{"formula": "Sr10O(PO4)6", "sg": "P-6", "case": "(10-10) surface", "xc": "r²SCAN", "γ_surf [J m-2]": 0.89}
{"formula": "G-phase Al₁₆Co₇Hf₆ (210)", "xc": "r²SCAN+rVV10", "γ_surf [J m-2]": 2.42}
{"formula": "monoclinic In₂ZnAg₂S₅ (71-2)", "sg": "Cm, monoclinic", "xc": "r²SCAN", "γ_surf [J m-2]": 0.46}
{"formula": "cubic CdRh₂Zr (100)", "sg": "Fm-3m, cubic", "xc": "r²SCAN", "γ_surf [J m-2]": 2.03}
{"formula": "trigonal Mn₈NbHf₃ (01-12)", "sg": "P3m1, trigonal", "xc": "r²SCAN", "γ_surf [J m-2]": 2.36}
{"formula": "cubic In₂Au (110)", "sg": "Fm-3m, cubic", "xc": "r²SCAN+rVV10", "γ_surf [J m-2]": 0.89}
{"formula": "tetragonal NiTa₄B (310)", "sg": "P4/mcc, tetragonal", "case": "spin-paired calculation", "xc": "r²SCAN", "γ_surf [J m-2]": 3.09}
{"formula": "U3Fe4Ge4", "sg": "Immm", "case": "(010) surface", "xc": "r²SCAN", "γ_surf [J m-2]": 1.70}
{"formula": "rhombohedral CrHo₃O₆ (11-23)", "sg": "R-3, rhombohedral", "xc": "r²SCAN+U", "remark": "may be polar", "γ_surf [J m-2]": 1.51}
{"formula": "monoclinic PtNiLa₃ (100)", "sg": "P2₁/m, monoclinic", "xc": "r²SCAN", "γ_surf [J m-2]": 0.61}
{"formula": "monoclinic BeZr₂As (111)", "sg": "P2₁/m, monoclinic", "xc": "r²SCAN", "γ_surf [J m-2]": 1.79}
{"formula": "monoclinic GeIrSe (100)", "sg": "P2₁, monoclinic", "xc": "r²SCAN", "γ_surf [J m-2]": 0.95}
{"formula": "monoclinic Ti₈Si (31-2)", "sg": "C2/m, monoclinic", "xc": "GGA-PBEsol", "γ_surf [J m-2]": 2.15}
{"formula": "orthorhombic Al₃Y₂Si (010)", "sg": "Pmm2, orthorhombic", "xc": "r²SCAN", "γ_surf [J m-2]": 1.24}
{"formula": "Ba8Pt8WTe7O48", "sg": "P312", "case": "(0001) surface", "xc": "r²SCAN", "remark": "may be polar", "γ_surf [J m-2]": 1.71}
{"formula": "rhombohedral TiZr₃N₄ (01-15)", "sg": "R-3m, rhombohedral", "xc": "r²SCAN", "γ_surf [J m-2]": 1.89}
{"formula": "BiCuOSe", "sg": "P4/nmm", "case": "(101) surface", "xc": "r²SCAN+rVV10", "γ_surf [J m-2]": 0.69}
{"formula": "monoclinic Sr₃LaC₂N₄F₅ (110)", "sg": "Cm, monoclinic", "xc": "r²SCAN", "γ_surf [J m-2]": 0.74}
{"formula": "monoclinic lanthanum diselenide (LaSe₂)", "sg": "P2₁/c, monoclinic", "case": "(112) surface plane", "xc": "r²SCAN+rVV10", "γ_surf [J m-2]": 0.75}
{"formula": "tetragonal AlFe₃Si₂ (103)", "sg": "P4/mmm, tetragonal", "case": "spin-paired calculation", "xc": "GGA-PBEsol", "γ_surf [J m-2]": 2.49}
{"formula": "triclinic rubidium diselenite (Rb₂Se₂O₅)", "sg": "P1, triclinic", "case": "(1-10) surface plane", "xc": "r²SCAN", "γ_surf [J m-2]": 0.17}
{"formula": "hexagonal Pt₅Y (10-10)", "sg": "P6/mmm, hexagonal", "xc": "r²SCAN", "γ_surf [J m-2]": 1.57}
{"formula": "monoclinic Al₂Ag₂SeS₃ (110)", "sg": "C2, monoclinic", "xc": "r²SCAN", "γ_surf [J m-2]": 0.50}
{"formula": "monoclinic ZrGe₂O₆ (100)", "sg": "C2/c, monoclinic", "xc": "r²SCAN", "γ_surf [J m-2]": 0.68}